Simulation summary

At the GGA-PBEsol level, Ga3 Ni2 [P-3m1] (biaxially strained by +2% in the (0001) plane) (remark: doubtful) shows a strain energy Es of 9.273 meV per atom.
According to r²SCAN, C1 Si2 Sn1 [Fmm2] (uniaxial strain ∥ [001]: +2%) has a strain energy Es of 3.607 meV per atom and a σ (uniaxial, tension positive) of 3.181 GPa.
At the WC level, cubic Mg2Si (uniaxial strain ∥ [111]: -1.6%) shows a strain energy Es of 1.906 meV per atom and a σ (uniaxial, tension positive) of -1.778 GPa.
At the GGA-PBEsol level, hexagonal close-packed Ag (+3% [1-100] uniaxial strain, lateral dimensions fixed) (remark: doubtful) shows a strain energy Es of 7.318 meV per atom.
According to GGA-PBEsol, KTaO3 [Pm-3m] (+1.5% biaxial strain in the (001) plane) has a strain energy Es of 8.181 meV per atom and a mean in-plane stress σ∥ (positive = tensile) of 6.958 GPa.
According to PET-OMat-S (machine-learned potential), B1 CaS (biaxially strained by +1.6% in the (111) plane) has a strain energy Es of 3.929 meV per atom and a mean in-plane stress σ∥ (positive = tensile) of 1.645 GPa.
According to rigid-ion Morse (force field), MgZnO2 [R-3m] (+0.75% biaxial strain in the (11-20) plane) has a strain energy Es of 1.160 meV per atom and a mean in-plane stress σ∥ (positive = tensile) of 2.639 GPa.
According to PET-OMAD-S (machine-learned potential), antifluorite Li2Se [Fm-3m] (+1.6% uniaxial strain along [001]) has a strain energy Es of 0.784 meV per atom and a σ (uniaxial, tension positive) of 0.903 GPa.
At the WC level, antifluorite K2Te (+2% [001] uniaxial strain, lateral dimensions fixed) shows a strain energy Es of 1.471 meV per atom and a σ (uniaxial, tension positive) of 0.488 GPa.
According to r²SCAN, zinc blende GaAs [F-43m] (uniaxial strain ∥ [110]: -1%) has a strain energy Es of 0.909 meV per atom and a σ (uniaxial, tension positive) of -1.223 GPa.
At the SCAN level, I1 Li1 [P6_3mc] (strained +4.5% in shear between [11-20] and [0001]) shows a strain energy Es of 0.354 meV per atom and a τ_shear of 0.106 GPa.
According to PET-OMAD-S (machine-learned potential), K1 La1 S2 [R-3m] (biaxially strained by +4.5% in the (0001) plane) has a strain energy Es of 21.03 meV per atom and a mean in-plane stress σ∥ (positive = tensile) of 2.374 GPa.
At the PET-OMAD-S (machine-learned potential) level, Ge2 Si1 [I4_1/amd] (biaxially strained by +1% in the (001) plane) shows a strain energy Es of 1.573 meV per atom and a mean in-plane stress σ∥ (positive = tensile) of 1.154 GPa.
According to GGA-PBEsol, Cd1 Ti1 [P4/nmm] (biaxially strained by +3% in the (001) plane) (remark: doubtful) has a strain energy Es of 13.56 meV per atom.
According to GFN1-xTB (tight binding), Al2 As1 Ga1 P2 [P3m1] (biaxially strained by +3% in the (0001) plane) has a strain energy Es of 15.98 meV per atom and a mean in-plane stress σ∥ (positive = tensile) of 3.799 GPa.
According to PET-OMAD-S (machine-learned potential), rock-salt TiN [Fm-3m] (+2.4% uniaxial strain along [111]) has a strain energy Es of 5.695 meV per atom and a σ (uniaxial, tension positive) of 7.942 GPa.